DFT results

LDA predicts that tetragonal Hf₂Si(111) surface in I4/mcm has an E_surf of 2.58 J/m².

r2SCAN gives hexagonal Pd₅Ba(21-32) surface in P6/mmm an E_surf of 1.31 J/m².

r²SCAN+U gives triclinic Ir₈Cu₈Sr₁₅SbO₄₈ in P1 a volume of 12.4 Å^3/atom.

r2SCAN gives orthorhombic TiHf₂O₆ in Pbcn a bulk modulus B of 170 GPa.

r2SCAN predicts that T′-CuLa₂O₄ in I4/mmm has a mass per unit volume of 6.69 g cm⁻³, an E_compound − E_competing phases of -7 meV per atom and a cohesive energy of the solid of 6.18 eV/atom. In experiments on CuLa2O4 (Cmce), the density is 7.03 g/cm³ (single crystal, annealed in N2).

HSE06 gives tetragonal Ti₂Y₂O₅S₂ in I4/mmm a volume of 14.7 Å^3/atom.

r2SCAN predicts that FePd2Pt2 in C2/m has a bulk modulus B of 215 GPa.

the study of a defect (r²SCAN, against HSE06's band edges) gives Co on Si's site in zinc-blende GeSi in F-43m a ΔHf of the defect at EF = E_VBM + Eg/2 in its most favorable growth limit of 2.84 eV.

r2SCAN gives monoclinic Ir₅Mn in P2/m a mass per unit volume of 20.00 g cm⁻³, an E_compound − E_competing phases of 18 meV per atom, a cohesive energy of the solid of 6.64 eV/atom and a D(EF) of 0.77 per eV per atom.

r2SCAN predicts that the (110) surface of Nb2Ir6B in Fm-3m has a WF of 4.63 eV.

r²SCANh gives triclinic Ti₈SiO₄₈C₁₅ in P1 a volume of 11.8 Å^3/atom.

derived from a search for surface states (r²SCAN) predicts that tetragonal GaZn₂AgSe₄ in I-42m (remark: may differ on a face or cut of like energy) has a surface band gap as a percentage of the bulk gap at the semi-local level of 100 %.

r2SCAN gives a Coᵢ center in orthorhombic W₃Ta in Immm a volume occupied by a single inserted Co atom of 19.0 Å³ and a net spin moment change of the simulation cell after inserting one cobalt atom of 0.00 μ_B.

r2SCAN gives orthorhombic Ta₂HfB₄(114) surface in Immm an E_surf of 3.40 J/m².

r2SCAN predicts that CuScS2 in P3m1 has a ΔEf of -1.50 eV/atom.

HSE06 predicts that monoclinic GaZn₂CuS₄ in Cm has a theoretical minimum direct energy gap of 1.66 eV, a theoretical band gap with SOC of 1.66 eV, a mass per unit volume of 4.17 g cm⁻³ and an E_compound − E_competing phases of 30 meV per atom.

rev-vdW-DF2 predicts that In3Te4 in P-3m1 has a volume of 36.0 Å^3/atom.

r²SCAN+rVV10 predicts that tetragonal AgCu₂Sc₃ in P4/mmm has a magnetic moment per atom of 0.00 Bohr magnetons per atom.

r2SCAN gives monoclinic AuGe₂Si₂₁O₄₈ in C2 (remark: the magnetic order is undecided) a maximum magnetic moment on an individual atom of 0.23 μ_B, a saturation magnetization of 0.01 T and a lowest energy among non-FM spin configurations, referenced to FM of 0.0 meV per magnetic atom.

r²SCAN+U gives double perovskite In₂MnNiO₆ an energy lowering from the most stable collinear to a spiral spin structure of 0.0 meV per magnetic atom, a magnitude of the spin-spiral wave vector q of 0 ° per nm, a spin-spiral turn angle between the closest neighbors that turn, measured from collinear alignment of 0.00 ° and a fraction of the spin-twist energy cost canceled by competing exchange interactions of 35 %.

r2SCAN gives triclinic Zr₇CoO₁₆ in P1 a maximum magnetic moment on an individual atom of 0.75 μ_B and a saturation magnetization of 0.04 T.

r2SCAN predicts that Sc3TcGa2 in P-3m1 has a shear modulus of 62 GPa and a Young modulus of 156 GPa.

r²SCAN+rVV10 gives monoclinic AuSe₂ in P2₁/m an elongation of the equilibrium crystal habit of 1.17, a flatness of the Wulff polyhedron of 1.64, an area fraction of the dominant facet family in the Wulff shape of 27 %, an area-weighted mean surface energy from the Wulff construction of 0.471 J/m², a formation energy ΔEf for a 5 nm crystallite of 0.045 eV/atom and an equilibrium morphology sphericity of 0.89.

r²SCANh predicts that monoclinic Bi₇Lu₈TeO₃₂ in C2 has a theoretical band gap Eg of 0.00 eV.

r²SCANh gives cubic ordered Cd₀.₈₇₅Zn₀.₁₂₅Te in F-43m a theoretical band gap Eg of 1.68 eV.

r2SCAN predicts that tetragonal ordered BaZr₀.₇₅Ti₀.₂₅O₃ in P4/mmm has a ΔEf of -3.54 eV/atom.

r2SCAN gives trigonal GdLi₃S₃(0001) surface in P-31m an ionization potential of 4.95 eV.

HSE06 gives monoclinic ZnMg₂Te₃ in Cc a ΔEf of -0.89 eV/atom.

r2SCAN predicts that tetragonal Hf₂Mg in I4/mmm has a mass per unit volume of 9.31 g cm⁻³, an E_compound − E_competing phases of 18 meV per atom, a cohesive energy of the solid of 4.80 eV/atom and a D(EF) of 0.43 per eV per atom.

r2SCAN predicts that the (012) surface of PbTiO4 in P2/c has an E_surf of 1.29 J/m².

HSE06+D3 predicts that tetragonal ordered CuIn₀.₅Al₀.₅Te₂ in I-4 has a ΔEf of -0.37 eV/atom.

r2SCAN gives orthorhombic Rb₃Ge₄(001) surface in Immm an E_surf of 0.16 J/m².